Within scalar-relativistic r2SCAN, an isolated pair of neutral Sb and Lu atoms (lowest electronic state found, positive if the Lu end is positive) is found to have a net electric dipole at a pair distance of 1.5 Å of 1.05 D, a net electric dipole at a pair distance of 1.6 Å of 1.05 D, a net electric dipole at a pair distance of 1.8 Å of 1.92 D, a net electric dipole at a pair distance of 2 Å of 3.52 D, a net electric dipole at a pair distance of 2.2 Å of 4.86 D and a net electric dipole at a pair distance of 2.4 Å of 5.79 D. the gas-phase dissociative electron attachment e⁻ + Ge(SiMe3)Cl3 → Ge(SiMe3)Cl2⁻ + Cl was studied in r2SCAN-D4//ωB97X-D3(BJ) (remark: not checked against measurements), where its thermochemical reaction threshold ΔE(0 K) equals 1.38 eV.